Calculated properties

HSE06+D3 gives a two-dimensional (2D) nanosheet of Zr₃S₂Se₃Te [Cm] (2L) a ⟨d_NN⟩ of 2.626 Å, a vertical distance between the top and bottom atoms of 9.905 Å and a mean interlayer spacing ⟨d⟩ of 6.441 Å.